First-principles data

Formula, Symmetry, Method, Remark, Magnetization M [μB per atom]
CuFeS2, I-42d, r2SCAN+rVV10, in its own antiferromagnetic order, 0.0